Simulation summary

Task: estimate the SevenNet-l3i5 (machine-learned potential) result for Zr2AgAl2 in P4/mbm (remark: doubtful: it relaxed to a cell whose proportions differ from the given one's by over 8%).
Answer: shear modulus (Hill average) 41.63 GPa, Young's modulus (Hill average) 108.7 GPa, elastic constant C11 136.2 GPa, elastic constant C12 69.06 GPa, elastic constant C13 77.42 GPa and elastic constant C33 120.2 GPa

Q: What does PET-OMat-S (machine-learned potential) give for neutral interstitial Ga (Ga_i) in Ti3GaC in #221 (40-atom supercell, elemental reference states)?
A: The formation energy is 3.18 eV.

Task: estimate the r2SCAN+SOC result for Au2CuZn4 in #166.
Answer: formation energy -0.19 eV/atom

Q: What does OFR2 give for a neutral Al vacancy defect (VAl) (site 1 of 4) in TiAg2Al9 in #123 (48-atom supercell, elemental reference states) (remark: doubtful: it includes the strain energy of another functional's geometry)?
A: The formation energy is 0.78 eV.

Task: estimate the LDA result for Cr-site Co (CoCr) in Tl2Cr2PbO8 in #166 (1-in-4 replacement).
Answer: net spin moment of the cell 1 μB and largest spin moment on one atom 0.460 μB

Task: estimate the HLE17 result for Mg3Sn5O8 in #35 (remark: doubtful).
Answer: hole mass (harmonic mean over directions) 0.823 m_e

Q: What does HSE06 give for MoRuIrO6 in #156?
A: The magnetic moment is 0.21 μB/atom.

Task: estimate the HISS result for the (10-10) surface of NiAs-type BaO in P63/mmc (6.5 Å film).
Answer: ionization potential 3.00 eV
As measured, BaO (Fm-3m) has an ionisation energy of 5 eV (photoemission threshold).

Task: estimate the PBEsol result for PdTl2F6 in #164.
Answer: volume 15.8 Å³/atom

Q: What does PBEsol give for a neutral Mn-on-Pt antisite defect (MnPt) (next to 1 Fe, 3 Mn and 8 Ni) in Mn3FePt2Ni6 in #25 (24-atom supercell, elemental reference states)?
A: The formation energy is 1.10 eV.

Task: estimate the r2SCAN result for a neutral Ga vacancy (next to 3 P and 1 Sb) in InGaPSb in Cm (36-atom cell, from the pure elements).
Answer: formation energy 3.31 eV

Task: estimate the r2SCAN result for In3P2Sb in #25.
Answer: volume 28.6 Å³/atom

Q: What does r2SCAN+SOC give for the (001) surface of YAu2 in I4/mmm (4.5 Å film)?
A: The density of states within about 0.2 eV of the Fermi level is 0.688 states/eV per atom.

Task: estimate the WC result for ScPtCu in #107.
Answer: volume 15.6 Å³/atom

Q: What does PBEsol+SOC give for the (100) surface of CeTiGe in I4/mmm (4.0 Å film)?
A: The surface energy is 1.54 J/m2.

Task: estimate the HSE06 result for a TaNbVW(110) slab in #216 (film thickness 11.2 Å).
Answer: calculated band gap 0.00 eV

Q: What does r2SCAN give for a neutral Ga-on-Se antisite defect (GaSe) (site 1 of 2) in Y6GaAs2Se3 in #12 (36-atom supercell, elemental reference states)?
A: The formation energy is 3.33 eV.

Q: What does PBEsol give for a neutral C interstitial in MgRh2Al in Fm-3m (32-atom cell)?
A: The density of states within about 0.4 eV of the Fermi level is 0.275 states/eV per atom.

Task: estimate the MVS result for ZnSeF in #5.
Answer: calculated smallest direct gap 2.553 eV

Q: What does r2SCAN+rVV10 give for a Pb3SSeTe(100) slab in #12 (film thickness 6.5 Å) (remark: doubtful: the gap is so narrow that the bands may be crossed or inverted)?
A: The calculated smallest direct gap is 0.578 eV.

Q: What does rev-vdW-DF2 give for a free-standing 2D crystal of 2H-SnS2 in #164 (layer count 1)?
A: The electron effective mass is 0.38 m_e.

Task: estimate the LDA result for Pd3As in #1.
Answer: density of states within about 0.4 eV of the Fermi level 0.443 states/eV per atom

Task: estimate the HSE06 result for a neutral Si vacancy defect (VSi) (next to 3 Cu and 3 Ni) in Ca2Ni3CuSi2 in #156 (32-site supercell).
Answer: density of states within about 0.4 eV of the Fermi level 0.382 states/eV per atom

Q: What does PBEsol give for the (100) surface of PdGeBi in C2/m (17.5 Å film)?
A: The work function is 4.22 eV.